Calculated properties

| formula | space group | functional | result |
|---|---|---|---|
| TbRu3B2 | #191 | r2SCAN | Drude plasma frequency 4.6 eV; r.m.s. band velocity at the Fermi level 0.43 ×10⁶ m/s; total DOS at the Fermi level (both spins) 0.58 per eV per atom; electron–phonon coupling constant λ 0.68; transport electron-phonon coupling constant 0.74; λ_tr-weighted median phonon energy 16 meV |
| TmPtAl | Pnma | r2SCAN | Drude plasma frequency 3.8 eV; r.m.s. band velocity at the Fermi level 0.51 ×10⁶ m/s; logarithmic average phonon frequency ω_log 11 meV; Allen–Dynes root-mean-square phonon frequency ω_2 17 meV; product λ⟨ω²⟩ of electron-phonon coupling strength and mean-square phonon energy 100 meV²; median phonon energy weighted by α²F(ω)/ω 11 meV |
| La10Sn4O3 | I4/mmm | r2SCAN | Drude plasma frequency 3.2 eV; r.m.s. band velocity at the Fermi level 0.36 ×10⁶ m/s; total DOS at the Fermi level (both spins) 0.84 per eV per atom; electron–phonon coupling constant λ 0.69; transport electron-phonon coupling constant 0.73; λ_tr-weighted median phonon energy 10 meV |
| YNiGa4 | #63 | r2SCAN | plasma frequency along the a axis 5.5 eV; Drude plasma frequency along b 3.7 eV; c-axis plasma frequency 5.0 eV |
| La4Pd3Ag | Pmm2 | r2SCAN | Drude plasma frequency 4.2 eV; r.m.s. band velocity at the Fermi level 0.47 ×10⁶ m/s; total DOS at the Fermi level (both spins) 0.81 per eV per atom; electron–phonon coupling constant λ 0.55; transport electron-phonon coupling constant 0.54; λ_tr-weighted median phonon energy 8.0 meV |
| Zr5ZnSb3 | #193 | r2SCAN | Drude plasma frequency 2.5 eV; r.m.s. band velocity at the Fermi level 0.36 ×10⁶ m/s; logarithmic average phonon frequency ω_log 17 meV; Allen–Dynes root-mean-square phonon frequency ω_2 19 meV; product λ⟨ω²⟩ of electron-phonon coupling strength and mean-square phonon energy 84 meV²; median phonon energy weighted by α²F(ω)/ω 17 meV |
| Y2HfN3 | Immm | PBEsol + spin-orbit coupling | plasma frequency along the a axis 5.2 eV; Drude plasma frequency along b 5.5 eV; c-axis plasma frequency 5.2 eV |
| Hf2Ge | #140 | r2SCAN | Drude plasma frequency 3.8 eV; r.m.s. band velocity at the Fermi level 0.50 ×10⁶ m/s; logarithmic average phonon frequency ω_log 14 meV; Allen–Dynes root-mean-square phonon frequency ω_2 16 meV; product λ⟨ω²⟩ of electron-phonon coupling strength and mean-square phonon energy 79 meV²; median phonon energy weighted by α²F(ω)/ω 13 meV |
| Y4Sb3Te | #47 | PBEsol + spin-orbit coupling | Drude plasma frequency 3.6 eV; r.m.s. band velocity at the Fermi level 0.73 ×10⁶ m/s; total DOS at the Fermi level (both spins) 0.26 per eV per atom; electron–phonon coupling constant λ 0.19; transport electron-phonon coupling constant 0.23; λ_tr-weighted median phonon energy 17 meV |
| Mn7Pd9 | I4/mmm | PBEsol | ħω_p (majority spin) 2.2 eV; N(E_F) for majority spin 0.25 per eV per atom; λ (majority spin) 0.19; majority-spin transport electron-phonon coupling constant 0.20; spin-resolved plasma frequency (minority channel) 2.0 eV; Fermi-level DOS of minority-spin electrons 0.074 per eV per atom |
| PrRu3B2 | #191 | r2SCAN | Drude plasma frequency 4.5 eV; r.m.s. band velocity at the Fermi level 0.42 ×10⁶ m/s; total DOS at the Fermi level (both spins) 0.59 per eV per atom; electron–phonon coupling constant λ 0.63; transport electron-phonon coupling constant 0.69; λ_tr-weighted median phonon energy 16 meV |
| ErPtSn | P-62m | r2SCAN | Drude plasma frequency 3.1 eV; r.m.s. band velocity at the Fermi level 0.51 ×10⁶ m/s; logarithmic average phonon frequency ω_log 9.3 meV; Allen–Dynes root-mean-square phonon frequency ω_2 11 meV; product λ⟨ω²⟩ of electron-phonon coupling strength and mean-square phonon energy 29 meV²; median phonon energy weighted by α²F(ω)/ω 9.7 meV |